Simulation summary

- In2AlP2Sb [Imm2, #44]: DFT-PBEsol (remark: doubtful: the gap is so narrow that the bands may be inverted) harmonic mean of the directional hole effective masses 0.086 m_e
- niobium ditelluride (NbTe2), two-dimensional crystal: DFT-PBE (remark: without LO-TO splitting) highest Γ-point phonon frequency 268 1/cm
- Ni4Ag3In3 [P2/m, #10], biaxially strained by +1.5% in the (100) plane: DFT-PBE lattice constant a 5.250 Å, b-axis lattice constant 4.463 Å, unit cell dimension c 7.551 Å, density ρ 8.473 g/cm^3, average distance from each atom to its closest neighbor 2.606 Å, minimum first-shell coordination distance d_min of Ni 2.571 Å
- ZrRu3Si2Ge2 [Pm, #6], in the unit cell of ZrPt3Si2Ge2: TPSS theoretical band gap 0.0 eV
- Ge2SnSiO8 [Immm, #71], biaxially strained by -0.8% in the (010) plane: PBEsol+D3 theoretical min. direct gap 1.864 eV
- CoCrTe4 [P21/c]: DFT-PBEsol (remark: doubtful) magnetic moment per atom 0.2 Bohr magnetons per atom
- lead hafnate (PbHfO3) [Pm-3m, #221], in the unit cell of PbTiO3: DFT-PBEsol CBM effective mass 0.24 m_e
- HfPtS4 [P2/m, #10], biaxially strained by -2.4% in the (100) plane: LAK theoretical min. direct gap 1.286 eV